Simulation summary

Compound  Symmetry  Case  Method  Remark  Nearest-neighbor W–O distance [Å]  Distance between W and its 2nd closest neighboring O atom [Å]  Distance from W to each of its 3rd to 4th closest O neighbors [Å]  W–O distance (5th nearest O atom) [Å]  W–O distance (6th nearest O atom) [Å]
indium gallium zinc oxide (ZnInGaO4)  R3m, #160  W_In, ordered structure, charge state +2, 1 unpaired electron  DFT-PBEsol  its small supercell probably lowers the symmetry  1.93  1.97  2.00  2.02  2.03